{"formula": "SrCa3Al3Si5", "sg": "P-6m2", "xc": "r2SCAN", "shear modulus [GPa]": 40, "Young's modulus [GPa]": 98}